Simulation summary

zinc-blende gallium arsenide (F$\bar{4}$3m), As interstitial (As$_{i}$), net charge 0, electron spin 1/2, roughly Cs local symmetry / HSE06 / total spin-up minus spin-down population of the As atoms 0.85 electrons / total spin-up minus spin-down population of the Ga atoms 0.15 electrons
α-quartz silica, B–As complex (BSi–AsSi), +1 charge state, S = 1/2, symmetry close to C1 / PBEsol on HSE06 geometries (remark: HSE06, which gave the structure, may spread the hole too far) / total spin-up minus spin-down population of the As atoms 0.00 electrons / total spin-up minus spin-down population of the B atoms -0.01 electrons / total spin-up minus spin-down population of the O atoms 1.01 electrons / total spin-up minus spin-down population of the Si atoms 0.00 electrons
wurtzite ZnO (P63mc), As on Zn's site, charge +2, spin 1/2, about C3v symmetry / HSE06 (remark: this charge is never the stable one) / total spin-up minus spin-down population of the As atoms 0.22 electrons / total spin-up minus spin-down population of the O atoms 0.70 electrons / total spin-up minus spin-down population of the Zn atoms 0.08 electrons